Crystal	Space group	Case	Theory	Remark	Result
4H-silicon carbide	-	Al on the Si site neighboring a vacant Si site (AlSi–VSi), first defect on the hexagonal (h) and second on the cubic (k) Si site, net magnetic moment 3 μB when the charge is -2 and 2 μB when it is -3	DFT (r2SCAN)	the spin is unsure; the pair isn't bound at some charges; such values missed their lab check	emission linewidth at 0 K for hole capture by the -3 charge state 0.37 eV
wurtzite aluminum nitride	P6_3mc	Co on the Al site (CoAl), overall spin moment 4 μB when the defect charge is 0, 3 μB when it is -1	HISS	such values missed their lab check	emission linewidth at 0 K for electron capture by the 0 charge state 0.60 eV; emission linewidth at 0 K for hole capture by the -1 charge state 0.59 eV
monoclinic hafnium oxide	-	Sn on the Hf site neighboring interstitial H (Sn_{Hf}–H_{i}), net spin moment: 0 μB for charge -1, 1 μB for charge -2, metastable defect configuration for charge -2	DFT (r2SCAN)	one charge is never the lowest (negative U); the pair isn't bound at some charges; the host also self-traps holes; such values missed their lab check	emission linewidth at 0 K for hole capture by the -2 charge state 0.59 eV
corundum (alumina)	-	interstitial Fe (Fe_{i}), overall spin moment 1 μB when the defect charge is +3, 0 μB when it is +2	HISS	the spin is unsure; such values missed their lab check	emission linewidth at 0 K for electron capture by the +3 charge state 0.78 eV; emission linewidth at 0 K for hole capture by the +2 charge state 0.77 eV
disilicon dinitride oxide	Cmc2_1	C on the N site (CN), overall spin moment 1 μB when the defect charge is 0, 0 μB when it is -1	HISS	such values missed their lab check	emission linewidth at 0 K for electron capture by the 0 charge state 0.69 eV; emission linewidth at 0 K for hole capture by the -1 charge state 0.69 eV
magnesium oxide	Fm-3m	Co on the Mg site (CoMg), net spin moment: 0 μB for charge +1, 1 μB for charge 0, metastable defect configuration for charge 0	HISS	the spin is unsure; a lower electronic state was found; such values missed their lab check	emission linewidth at 0 K for electron capture by the +1 charge state 0.89 eV; emission linewidth at 0 K for hole capture by the 0 charge state 0.79 eV
zinc-blende SiGe	F-43m	B on Si's site next to a vacancy of Si, an ordered alloy, net spin 1 μB at charge 0 and 2 μB at charge -1	DD-r2SCAN	the spin is unsure; such values missed their lab check	emission linewidth at 0 K for electron capture by the 0 charge state 0.09 eV; emission linewidth at 0 K for hole capture by the -1 charge state 0.05 eV
cuprous oxide	Pn-3m	vacant Cu site (VCu), net spin moment: 1 μB for charge 0, 0 μB for charge -1, metastable defect configuration for charge 0	hybrid DFT (HSE06)	such values missed their lab check	emission linewidth at 0 K for electron capture by the 0 charge state 0.13 eV; emission linewidth at 0 K for hole capture by the -1 charge state 0.13 eV